Simulation summary

- ScFe$_{6}$Ga$_{6}$ (Immm): r2SCAN meta-GGA compliances at 0 K (S11) 4.76 1/TPa, compliances at 0 K (S22) 4.03 1/TPa, compliances at 0 K (S33) 4.52 1/TPa, compliances at 0 K (S12) -0.59 1/TPa, compliances at 0 K (S13) -1.37 1/TPa, compliances at 0 K (S23) -0.43 1/TPa
- RhIn3 (P42/mnm): r2SCAN meta-GGA compliances at 0 K (S11 + S12) 6.67 1/TPa, compliances at 0 K (S13) -3.67 1/TPa, compliances at 0 K (S33) 13.2 1/TPa
- WCoP$_{2}$ (P6$_{3}$/mmc): r2SCAN meta-GGA compliances at 0 K (S11 + S12) 2.49 1/TPa, compliances at 0 K (S13) -0.86 1/TPa, compliances at 0 K (S33) 2.95 1/TPa
- LaCrGe$_{3}$ (P6$_{3}$/mmc): r2SCAN meta-GGA compliances at 0 K (S11 + S12) 4.55 1/TPa, compliances at 0 K (S13) -1.02 1/TPa, compliances at 0 K (S33) 8.67 1/TPa
- chalcopyrite MgSiP2 (I-42d): r2SCAN meta-GGA compliances at 0 K (S11 + S12) 11.9 1/TPa, compliances at 0 K (S13) -8.83 1/TPa, compliances at 0 K (S33) 24.6 1/TPa
- FeB (Cmcm): r2SCAN meta-GGA compliances at 0 K (S11) 3.09 1/TPa, compliances at 0 K (S22) 2.42 1/TPa, compliances at 0 K (S33) 2.44 1/TPa, compliances at 0 K (S12) -0.69 1/TPa, compliances at 0 K (S13) -0.80 1/TPa, compliances at 0 K (S23) -0.45 1/TPa
- Ni3TeO6 (R3): r2SCAN+U compliances at 0 K (S11 + S12) 2.90 1/TPa, compliances at 0 K (S13) -1.21 1/TPa, compliances at 0 K (S33) 4.73 1/TPa
- Ag$_{2}$CuSbS$_{4}$ (I$\bar{4}$2m): r2SCAN meta-GGA compliances at 0 K (S11 + S12) 18.8 1/TPa, compliances at 0 K (S13) -12.0 1/TPa, compliances at 0 K (S33) 27.1 1/TPa
- MnAl$_{2}$Te$_{4}$ (I$\bar{4}$2m): r2SCAN+rVV10 compliances at 0 K (S11 + S12) 15.4 1/TPa, compliances at 0 K (S13) -7.88 1/TPa, compliances at 0 K (S33) 30.1 1/TPa
- Mn$_{3}$V$_{2}$O$_{8}$ (Cmce): r2SCAN+U compliances at 0 K (S11) 8.07 1/TPa, compliances at 0 K (S22) 6.97 1/TPa, compliances at 0 K (S33) 7.93 1/TPa, compliances at 0 K (S12) -1.83 1/TPa, compliances at 0 K (S13) -2.62 1/TPa, compliances at 0 K (S23) -2.50 1/TPa
- ScB$_{2}$C$_{2}$ (Pbam): r2SCAN meta-GGA compliances at 0 K (S11) 1.63 1/TPa, compliances at 0 K (S22) 1.56 1/TPa, compliances at 0 K (S33) 4.09 1/TPa, compliances at 0 K (S12) -0.29 1/TPa, compliances at 0 K (S13) -0.15 1/TPa, compliances at 0 K (S23) -0.25 1/TPa
- TaPd (P4/nmm): r2SCAN meta-GGA compliances at 0 K (S11 + S12) 3.41 1/TPa, compliances at 0 K (S13) -2.02 1/TPa, compliances at 0 K (S33) 5.84 1/TPa
- MgZnSe$_{2}$ (P$\bar{4}$m2): r2SCAN+rVV10 compliances at 0 K (S11 + S12) 16.1 1/TPa, compliances at 0 K (S13) -10.1 1/TPa, compliances at 0 K (S33) 25.6 1/TPa
- Ge$_{4}$TeSe$_{3}$ (R3m): r2SCAN+rVV10 compliances at 0 K (S11 + S12) 13.2 1/TPa, compliances at 0 K (S13) -10.8 1/TPa, compliances at 0 K (S33) 48.7 1/TPa
- Ba$_{2}$CuO$_{3}$ (Immm): r2SCAN meta-GGA compliances at 0 K (S11) 9.92 1/TPa, compliances at 0 K (S22) 8.88 1/TPa, compliances at 0 K (S33) 8.49 1/TPa, compliances at 0 K (S12) -2.65 1/TPa, compliances at 0 K (S13) -2.84 1/TPa, compliances at 0 K (S23) -2.51 1/TPa
- MgNb2O6 (Pbcn): r2SCAN meta-GGA compliances at 0 K (S11) 6.39 1/TPa, compliances at 0 K (S22) 6.16 1/TPa, compliances at 0 K (S33) 4.88 1/TPa, compliances at 0 K (S12) -2.34 1/TPa, compliances at 0 K (S13) -2.04 1/TPa, compliances at 0 K (S23) -0.89 1/TPa
- barium tetragermanate-type BaSi$_{4}$O$_{9}$ (P321): r2SCAN meta-GGA compliances at 0 K (S11 + S12) 4.15 1/TPa, compliances at 0 K (S13) -1.28 1/TPa, compliances at 0 K (S33) 5.23 1/TPa
- α-Ga2O3 (R-3c): r2SCAN meta-GGA compliances at 0 K (S11 + S12) 2.05 1/TPa, compliances at 0 K (S13) -0.73 1/TPa, compliances at 0 K (S33) 3.23 1/TPa
- anti-CdI2-type Ti$_{2}$O (P$\bar{3}$m1): r2SCAN meta-GGA compliances at 0 K (S11 + S12) 2.64 1/TPa, compliances at 0 K (S13) -0.83 1/TPa, compliances at 0 K (S33) 3.24 1/TPa
- 2H-MoSe$_{2}$: r2SCAN+rVV10 compliances at 0 K (S11 + S12) 4.46 1/TPa, compliances at 0 K (S13) -1.06 1/TPa, compliances at 0 K (S33) 22.0 1/TPa
- NiAs-type AlAs: r2SCAN meta-GGA compliances at 0 K (S11 + S12) 5.37 1/TPa, compliances at 0 K (S13) -1.56 1/TPa, compliances at 0 K (S33) 6.58 1/TPa
- α-WC: r2SCAN meta-GGA compliances at 0 K (S11 + S12) 1.11 1/TPa, compliances at 0 K (S13) -0.19 1/TPa, compliances at 0 K (S33) 1.08 1/TPa
- anticotunnite Mg$_{2}$Si: r2SCAN meta-GGA compliances at 0 K (S11) 10.2 1/TPa, compliances at 0 K (S22) 9.58 1/TPa, compliances at 0 K (S33) 8.39 1/TPa, compliances at 0 K (S12) -1.88 1/TPa, compliances at 0 K (S13) -1.50 1/TPa, compliances at 0 K (S23) -2.06 1/TPa
- Mn5Ge3 (P63/mcm): r2SCAN meta-GGA compliances at 0 K (S11 + S12) 3.64 1/TPa, compliances at 0 K (S13) -0.31 1/TPa, compliances at 0 K (S33) 4.46 1/TPa